A surface Mo atom (bonded to 2 O and 10 Mo, and to C of the adsorbate; 0.9 Å below the adsorbate-free surface's top heavy atom) beside intact adsorbed hexafluoroacetylacetone (enol) on Mo(110)-(2×1)-O (θ = 1/2, 3-fold hollow sites) (coverage = 0.89/nm2) was studied in r2SCAN ΔSCF on r2SCAN+rVV10 geometries (remark: its lab check passed, but had no case like this; at best metastable, as a reacted form is lower), where its core-level Mo 3d5/2 binding energy (from the Fermi level, calibrated to one measured line) equals 228.30 eV, its core-level Mo 3d5/2 binding-energy shift (relative to the substrate's own line) equals 0.41 eV, its initial-state part of the Mo 3d5/2 shift (relative to the substrate's own line) equals 0.51 eV and its final-state (screening) part of the Mo 3d5/2 shift (relative to the substrate's own line) equals -0.10 eV. Within PBEsol ΔSCF on r2SCAN+rVV10 geometries, a Mo atom (in F4Mo; bonded to 4 F, and to 3 O of the surface) of the adsorbed product of the step O-H* + O-MoF5* → (O)2MoF4* + HF (earlier: MoF6 binds at O-H and loses F as HF) on hydroxylated α-Al2O3(0001), with 15.3 bridging OH per nm² (coverage 0.73 per nm²) (remark: its lab check passed, but had no case like this; its calibration, in a metal, may not carry over; the product may have lower forms; less sure, as electrons probably drifted into a level that the hole pulls down; functionals disagree widely; less sure for a transition metal in a compound) is found to have a core-level Mo 3d5/2 binding energy (from the vacuum level of the adsorbate-free surface, calibrated to one measured line) of 237.17 eV.